Q: What does r²SCAN+rVV10 give for a Xe atom (bonded to Si of the surface) of reacted XeF2 (split into Xe (on Si) and 2 × F (on Si)) on pristine (0001) facet of β-phase Si3N4 (0.67 nm⁻² coverage) (remark: the surface is metastable, as it has a lower form; other products may be lower)?
A: The adsorbate–surface Xe–Si bond length is 2.86 Å and the height relative to the topmost heavy atom of the surface before adsorption is 2.1 Å.